Computed values

formula, symmetry, functional, electron effective mass m* [m_0]
Mg₂NH, I4₁/amd, r²SCAN, 0.35
GeTeCl, P-1, r2SCAN+rVV10, 0.19
TlCrTeO₆, P-31c, r²SCAN, 0.32
CsLaPdO₃, C2/m, r²SCAN, 0.49